DFT results

RuMn3Cu3CaO12 (R-3, no. 148) was studied in r2SCAN+U, where its minimum manganese–oxygen bond distance d_min equals 1.92 Å, its minimum copper–oxygen bond distance d_min equals 1.93 Å, its minimum ruthenium–oxygen bond distance d_min equals 1.95 Å and its minimum calcium–oxygen bond distance d_min equals 2.57 Å.
calcium silver mercury chloride (CaAgHgCl5) (C2/c, no. 15) was studied in r2SCAN+rVV10, where its minimum mercury–chlorine bond distance d_min equals 2.41 Å, its minimum silver–chlorine bond distance d_min equals 2.46 Å and its minimum calcium–chlorine bond distance d_min equals 2.67 Å.
Within r²SCAN, yttrium chromium carbide (Y2CrC2) (C2/m, no. 12) is found to have a minimum chromium–carbon bond distance d_min of 1.84 Å and a minimum yttrium–carbon bond distance d_min of 2.41 Å.
cubic Laves phase Os2Np was studied in r²SCAN, where its dNN(Os–Os) equals 2.67 Å and its minimum neptunium–osmium bond distance d_min equals 3.13 Å.
Within r²SCAN, NiIr3Sb8 (P2/m) is found to have a minimum nickel–antimony bond distance d_min of 2.56 Å and a minimum iridium–antimony bond distance d_min of 2.62 Å.
Within r²SCAN, Cr4Ti2Ge3C3 (C2/c, no. 15) is found to have a minimum chromium–carbon bond distance d_min of 2.02 Å, a minimum titanium–carbon bond distance d_min of 2.11 Å and a minimum chromium–germanium bond distance d_min of 2.61 Å.
Within r²SCAN, strontium thorium zirconium nitride (Sr4Th3ZrN8) (R-3m, no. 166) is found to have a minimum zirconium–nitrogen bond distance d_min of 2.36 Å, a minimum thorium–nitrogen bond distance d_min of 2.46 Å and a minimum strontium–nitrogen bond distance d_min of 2.71 Å.
Within r²SCAN, AgInS2O8 (R-3, no. 148) is found to have a minimum sulfur–oxygen bond distance d_min of 1.45 Å, a minimum indium–oxygen bond distance d_min of 2.15 Å and a minimum silver–oxygen bond distance d_min of 2.82 Å.